Simulation summary

| compound | symmetry | system | method | remark | highest Γ-point phonon frequency [cm⁻¹] |
|---|---|---|---|---|---|
| strontium magnesium cadmium nitride SrMgCdN2 | I4mm | - | DFT-PBEsol | without LO-TO splitting | 643 |
| In5NP2As2 | R3m | (0001) plane strained biaxially by -2.4%, remaining dimensions unchanged | GFN1-xTB (tight binding) | without LO-TO splitting | 459 |
| copper aluminum sulfide Cu3AlS4 | I-42m | - | DFT-r2SCAN | without LO-TO splitting | 429 |
| vanadium zinc nitride V2ZnN | P63/mmc | - | DFT-PBEsol | without LO-TO splitting | 672 |